Simulation summary

With ωB97X-D3(BJ), we obtain for gaseous SiCl3(NEtMe)⁻ (doublet, anion of: trichloro(ethylmethylamino)silane) a θ_max(Cl–Si–N) of 104 °.
With ωB97X-D3(BJ), we obtain for gaseous SiCl3(NHMe) (name: trichloro(methylamino)silane) a θ_max(Cl–Si–N) of 114 °.